Simulation summary

Formula  Space group  Functional  Remark  Result
Cr2Hf2C3  R3m  PET-OMat-S (machine-learned potential)  -  polycrystalline shear modulus in the Voigt-Reuss-Hill approximation 75.94 GPa; polycrystalline Young's modulus (Hill) 202.0 GPa; elastic modulus C$_{11}$ 324.0 GPa; elastic modulus C$_{12}$ 121.3 GPa; elastic modulus C$_{13}$ 150.0 GPa; elastic modulus C$_{33}$ 294.8 GPa
Al1 As4 Ga6 Sb3  Imm2, #44  PET-MAD-S 1.6 (machine-learned potential)  -  polycrystalline shear modulus in the Voigt-Reuss-Hill approximation 36.39 GPa; polycrystalline Young's modulus (Hill) 90.47 GPa; Poisson's ratio (Voigt–Reuss–Hill average) 0.243; Vickers hardness predicted by an empirical model 5.495 GPa; longitudinal wave velocity of the polycrystalline aggregate 4.541 km s⁻¹; S-wave velocity of the polycrystalline material 2.646 km s⁻¹
ordered RuSi$_{0.5}$Ge$_{0.5}$  P2$_{1}$, #4  r2SCAN  -  polycrystalline shear modulus in the Voigt-Reuss-Hill approximation 99.91 GPa; polycrystalline Young's modulus (Hill) 257.3 GPa; Poisson's ratio (Voigt–Reuss–Hill average) 0.288; longitudinal wave velocity of the polycrystalline aggregate 6.037 km s⁻¹; S-wave velocity of the polycrystalline material 3.295 km s⁻¹
intermetallic Mn$_{4}$Bi$_{3}$  C2/m, #12  PET-OMat-S (machine-learned potential)  -  polycrystalline shear modulus in the Voigt-Reuss-Hill approximation 24.42 GPa; polycrystalline Young's modulus (Hill) 63.08 GPa; Poisson's ratio (Voigt–Reuss–Hill average) 0.292; longitudinal wave velocity of the polycrystalline aggregate 2.983 km s⁻¹; S-wave velocity of the polycrystalline material 1.617 km s⁻¹; Debye characteristic temperature from elastic data 193.2 K
intermetallic Ti$_{3}$Mo$_{2}$Ru$_{5}$  P4/mmm, #123  MACE-MPA-0 (machine-learned potential)  -  polycrystalline shear modulus in the Voigt-Reuss-Hill approximation 95.89 GPa; polycrystalline Young's modulus (Hill) 255.4 GPa; elastic modulus C$_{11}$ 418.8 GPa; elastic modulus C$_{12}$ 138.7 GPa; elastic modulus C$_{13}$ 196.7 GPa; elastic modulus C$_{33}$ 375.7 GPa
strontium lithium titanium selenide Sr$_{2}$Li$_{2}$TiSe$_{5}$  C2/m, #12  SevenNet-l3i5 (machine-learned potential)  -  polycrystalline shear modulus in the Voigt-Reuss-Hill approximation 17.90 GPa; polycrystalline Young's modulus (Hill) 46.14 GPa; Poisson's ratio (Voigt–Reuss–Hill average) 0.289; longitudinal wave velocity of the polycrystalline aggregate 3.739 km s⁻¹; S-wave velocity of the polycrystalline material 2.038 km s⁻¹; Debye characteristic temperature from elastic data 233.5 K
intermetallic Ti$_{2}$VAu  Ama2, #40  PET-OMat-S (machine-learned potential)  -  polycrystalline shear modulus in the Voigt-Reuss-Hill approximation 68.82 GPa; polycrystalline Young's modulus (Hill) 177.8 GPa; ΔE relative to P42/mmc -7.52 meV atom⁻¹; Poisson's ratio (Voigt–Reuss–Hill average) 0.292; longitudinal wave velocity of the polycrystalline aggregate 5.111 km s⁻¹; S-wave velocity of the polycrystalline material 2.771 km s⁻¹
intermetallic Co$_{2}$Cu$_{7}$  P$\bar{3}$1m, #162  MACE-MPA-0 (machine-learned potential)  -  polycrystalline shear modulus in the Voigt-Reuss-Hill approximation 57.17 GPa; polycrystalline Young's modulus (Hill) 150.8 GPa; elastic modulus C$_{11}$ 241.7 GPa; elastic modulus C$_{12}$ 108.2 GPa; elastic modulus C$_{13}$ 73.47 GPa; elastic modulus C$_{33}$ 258.3 GPa
Ga3N2As  I-4m2  PET-OMAD-S (machine-learned potential)  -  polycrystalline shear modulus in the Voigt-Reuss-Hill approximation 51.73 GPa; polycrystalline Young's modulus (Hill) 136.1 GPa; elastic modulus C$_{11}$ 168.8 GPa; elastic modulus C$_{12}$ 103.8 GPa; elastic modulus C$_{13}$ 97.22 GPa; elastic modulus C$_{33}$ 173.9 GPa
Bi1 In1 Se1 Te1  R3m, #160  SevenNet-0 (machine-learned potential)  doubtful: it relaxed to a cell whose proportions differ from the given one's by over 8%  polycrystalline shear modulus in the Voigt-Reuss-Hill approximation 10.59 GPa; polycrystalline Young's modulus (Hill) 28.19 GPa; elastic modulus C$_{11}$ 44.90 GPa; elastic modulus C$_{12}$ 19.12 GPa; elastic modulus C$_{13}$ 22.98 GPa; elastic modulus C$_{33}$ 32.32 GPa
ordered Cd$_{0.8}$Mg$_{0.2}$O  I4/m, #87  MACE-MPA-0 (machine-learned potential)  -  polycrystalline shear modulus in the Voigt-Reuss-Hill approximation 48.89 GPa; polycrystalline Young's modulus (Hill) 129.7 GPa; Poisson's ratio (Voigt–Reuss–Hill average) 0.327; longitudinal wave velocity of the polycrystalline aggregate 5.153 km s⁻¹; S-wave velocity of the polycrystalline material 2.614 km s⁻¹; Debye characteristic temperature from elastic data 372.4 K
intermetallic Au$_{3}$InSn$_{2}$  P6/mmm, #191  MACE-MPA-0 (machine-learned potential)  doubtful: it relaxed to a cell whose proportions differ from the given one's by over 8%  polycrystalline shear modulus in the Voigt-Reuss-Hill approximation 7.47 GPa; polycrystalline Young's modulus (Hill) 21.53 GPa; elastic modulus C$_{11}$ 96.67 GPa; elastic modulus C$_{12}$ 64.52 GPa; elastic modulus C$_{13}$ 49.17 GPa; elastic modulus C$_{33}$ 59.74 GPa